HgCoC4N4S4 (space group I-4) | PBEsol+SOC | largest single-site spin moment (m_max) 2.434 μB | maximum on-site orbital magnetic moment (absolute value) 0.132 μB
Mg2Rh3In(100) (space group Cmmm, No. 65), 11.0-Å-thick slab | PBEsol | density of states within about 0.2 eV of the Fermi energy 0.532 states/eV per atom
ZnSnAsSb (space group Cc, No. 9) | HSE06 | calculated largest energy gap near the Fermi level 0.448 eV | calculated gap between the highest occupied and lowest unoccupied levels 0.448 eV
Hf3NbCN2 (space group Imm2), (100) surface, 11.1 Å film | HSE06 (remark: doubtful: it includes the strain energy of another functional's geometry) | γ_surf 1.68 J/m²
Sc2Zn2Sn, slab cut parallel to the (100) plane, about 10 Å thick, orientation given in the ordered crystal's axes, with yttrium in place of the outermost scandium | r²SCAN | E_vac − E_F 3.26 eV
NaGdSe2 (space group R-3m, No. 166) | r²SCAN | calculated largest energy gap near the Fermi level 1.942 eV | calculated gap between the highest occupied and lowest unoccupied levels 1.942 eV
RhCu2In (space group P4/mmm, No. 123), mercury at the indium position, substituted fraction x = 1/8 | HSE06 | density of states within about 0.4 eV of the Fermi energy 0.192 states/eV per atom
tetragonal scheelite LuNbO4 | HSE06 | formation energy -3.26 eV/atom
Rb2PdF6(111) (space group Fm-3m, No. 225), 19.8-Å-thick slab | r2SCAN+D3(BJ)-ATM | valence band maximum below the vacuum level 7.38 eV
InGa2PAs2 (space group Cm, No. 8), tellurium at the arsenic position (next to 3 Ga and 1 In), substituted fraction x = 1/12 | LDA (remark: doubtful: it includes the strain energy of another functional's geometry) | substitutional energy 0.90 eV
CaYAgS3 (space group C2/m, No. 12), chlorine at the sulfur position (next to 4 Ag and 2 Y), substituted fraction x = 1/18 | SOGGA | substitutional energy 0.29 eV
BaPdCuGa2(110) (space group P4/nmm, No. 129), 10.9-Å-thick slab | LDA (remark: doubtful: it includes the strain energy of another functional's geometry) | γ_surf 0.99 J/m²
MnAg3Se4(100) (space group I-42m, No. 121), 14.6-Å-thick slab | r2SCAN+rVV10 | density of states within about 0.2 eV of the Fermi energy 0.450 states/eV per atom | spin polarization around the Fermi energy 46.91 % | largest single-site spin moment (m_max) 3.537 μB
B-Ta2O5, iridium at the tantalum position, 25% Ir doping | HSE06 | calculated largest energy gap near the Fermi level 1.446 eV | calculated gap between the highest occupied and lowest unoccupied levels 1.122 eV | total spin magnetic moment of the cell 2 μB | largest single-site spin moment (m_max) 0.952 μB [observed: undoped Ta2O5 (phase not stated): band gap 4.0 eV (approximate)]
Na2AgSbCl6 (space group R3), Mn substituting for Ag, 1 in 4 | PBEsol | substitutional energy 0.44 eV
LaCuZnGa2 (space group I-4m2, No. 119), nickel at the copper position, substituted fraction x = 1/5 | optB88-vdW | density of states within about 0.4 eV of the Fermi energy 0.508 states/eV per atom
TaNbWRu(110) (space group F-43m, No. 216), 4.5-Å-thick slab | WC (remark: doubtful: it includes the strain energy of another functional's geometry) | γ_surf 2.95 J/m²
Nb2RuSi2 (space group C2/m, No. 12), neutral niobium-site vacancy, vs. pure elements, 30 atoms/cell | r2SCAN+D3(BJ) | E_f 3.32 eV
YAu5 (space group F-43m, No. 216) | PBEsol | density of states within about 0.4 eV of the Fermi energy 0.469 states/eV per atom
Au2In(100) (space group Cmc2_1, No. 36), 8.8-Å-thick slab | HSE06 (remark: doubtful: the cells may differ in a second way, such as a distortion that only some of them made, so their differences needn't come from the stated change) | density of states within about 0.2 eV of the Fermi energy 0.341 states/eV per atom
MoMnFeAl (space group P4mm, No. 99) | r²SCAN | lattice parameter a 2.934 angstrom | lattice parameter c 5.775 angstrom
Mg3PtAl3Ge2 (space group P-62m), Si substituting for Ge, 1 in 6 | PBEsol (remark: doubtful) | density of states within about 0.4 eV of the Fermi energy 0.235 states/eV per atom
Zr2B (space group C2/m, No. 12) | PBEsol | elastic-constant Debye temperature T_D 432.0 K
Pd2Ge3 (space group Pnma) | PET-OMat-S (machine-learned potential) | formation energy -0.30 eV/atom